Calculated properties

At the rSCAN level, In2GaSbAs2 [Cm, no. 8] shows a computed E_g of 0.00 eV.